Calculated properties

We ran SevenNet-0 (machine-learned potential) on rock salt InN (-1.5% biaxial strain in the (001) plane) and found that its strain energy is 4.331 meV per atom and its mean in-plane stress σ∥ (positive = tensile) is -3.682 GPa. When Al2RhRu (P4/mmm) (-1% uniaxial strain along [110]) is calculated with PBE, the electronic density of states near the Fermi level (within about 0.2 eV) is 0.427 states/eV per atom, the Fermi-surface average of vF is 5.288 10⁵ m/s, the strain energy is 1.212 meV per atom and the σ_uniaxial (tensile > 0) is -2.955 GPa. We ran PBEsol on Ni3PtGe2Si2 (Pm) (-0.75% biaxial strain in the (001) plane) and found that its electronic density of states near the Fermi level (within about 0.2 eV) is 0.319 states/eV per atom. We ran PBEsol+D3(BJ) on PbCsI2Br perovskite (P4/mmm) and found that its electron effective mass is 0.14 mₑ. We ran PBEsol on TaSi4Ge5 (Cm) and found that its average volume per atom is 22 Å3/atom. When CuGdCaO4 (I4mm) (on the lattice of SrGdCuO4) is calculated with PBEsol, the net magnetic moment μ is 1.0 μB per atom. We ran AM05 on NiRuGe2 (P21) (+3% biaxial strain in the (010) plane, other dimensions held) (remark: doubtful) and found that its electronic density of states near the Fermi level (within about 0.2 eV) is 0.243 states/eV per atom. We ran PBEsol on SmCo2Al3 (P6/mmm) (+1% biaxial strain in the (0001) plane) and found that its average volume per atom is 16 Å3/atom.